formula  space group  system  method  remark  result
Sn3S2Se4  P-3m1  -  HSE06+D3(BJ)  without LO-TO splitting  ω_max(Γ) 346 cm-1
BaCa2Br6  P-31m  +1.2% uniaxial strain along [0001]  r2SCAN meta-GGA  -  lowest zone-centre optic mode frequency (negative when imaginary) 26.44 cm-1